First-principles data

[r2SCAN meta-GGA] (01-15)-oriented GaGeSiP surface (space group R3m) (remark: may be polar): surface energy = 1.26 J/m2
[r2SCAN meta-GGA] (102)-oriented Gd2Mn2Ni5Cu3 surface (space group P2/m): surface energy = 1.76 J/m2
[r2SCAN+rVV10] (C2H6)(CH4)(HCl)2(PBrF2) (space group P-1), (01-1) surface (remark: perhaps lowered by a distortion): surface energy = 0.08 J/m2
[r2SCAN meta-GGA] (201)-oriented LiCuFeSnS4 surface (space group Pm): surface energy = 0.32 J/m2
[r2SCAN meta-GGA] (11-20)-oriented TmBiO3 surface (space group R3c) (remark: perhaps lowered by a distortion): surface energy = 0.98 J/m2
[r2SCAN+rVV10] (001)-oriented CaCu2Sn2Te4 surface (space group I-4m2): surface energy = 0.44 J/m2
[r2SCAN meta-GGA] (110)-oriented α-WSi2 surface: surface energy = 2.44 J/m2
[r2SCAN meta-GGA] (112)-oriented OsBeGe surface (space group P4/nmm): surface energy = 1.62 J/m2
[r2SCAN meta-GGA] (110)-oriented orthorhombic perovskite SrSnO3 surface (space group Pnma): surface energy = 1.34 J/m2
[DFT (PBEsol)] SrAg4Au (space group P-6m2), (10-11) surface: surface energy = 0.96 J/m2
[r2SCAN+rVV10] Ba4PtBi2 (space group I-42d), (100) surface (remark: perhaps lowered by a distortion): surface energy = 0.54 J/m2
[DFT (PBEsol)] (010)-oriented ZnAlBO4 surface (space group Pnma): surface energy = 0.97 J/m2
[r2SCAN meta-GGA] (100)-oriented Zr3TaN4 surface (space group Pm-3m): surface energy = 1.56 J/m2
[r2SCAN+rVV10] (100)-oriented Sn4Bi3 surface (space group I-43d): surface energy = 0.46 J/m2
[r2SCAN+rVV10] (001)-oriented NdHf3S6 surface (space group I41/amd): surface energy = 0.70 J/m2
[r2SCAN meta-GGA] (211)-oriented V2FeB2 surface (space group P4/mbm): surface energy = 3.47 J/m2